silicon (001)-2x1 passivated with hydrogen except at the sites involved, reaction GeH3Cl(g) → GeH3* + Cl* (dissociative adsorption) at the two atoms of one dimer (bare Si and bare Si), lateral cell size 2.36 nm²
functional: transition-state theory on RPBE//r²SCAN+rVV10
remark: r2SCAN+rVV10 missed its lab check on barriers
log10 of the gas-surface reaction rate per available site (s⁻¹) at a reactant partial pressure of 1 Torr and 400 °C: 0.6
log10 of the gas-surface reaction rate per available site (s⁻¹) at a reactant partial pressure of 1 Torr and 600 °C: 0.9
log10 of the gas-surface reaction rate per available site (s⁻¹) at a reactant partial pressure of 1 Torr and 800 °C: 1.2
log10 of the gas-surface reaction rate per available site (s⁻¹) at a reactant partial pressure of 1 Torr and 1000 °C: 1.4

α-cristobalite SiO2(101) with a single-silanol surface concentration of 4.9 × 10¹⁴ cm⁻², reaction O-H* + SiH2I2 → O-SiHI2* + H2 (first ligand exchange), lateral cell size 1.63 nm²
functional: transition-state theory on HSE06-D3(BJ)//r²SCAN+rVV10 with a CCSD(T) cluster correction
remark: r2SCAN+rVV10 missed its lab check on barriers
log10 of the gas-surface reaction rate per available site (s⁻¹) at a reactant partial pressure of 1 Torr and 100 °C: -13.3
log10 of the gas-surface reaction rate per available site (s⁻¹) at a reactant partial pressure of 1 Torr and 200 °C: -10.5
log10 of the gas-surface reaction rate per available site (s⁻¹) at a reactant partial pressure of 1 Torr and 300 °C: -8.7
log10 of the gas-surface reaction rate per available site (s⁻¹) at a reactant partial pressure of 1 Torr and 400 °C: -7.4
log10 surface reaction rate constant (s⁻¹, from the adsorbed state, 100 °C): -10.1
log10 surface reaction rate constant (s⁻¹, from the adsorbed state, 200 °C): -5.5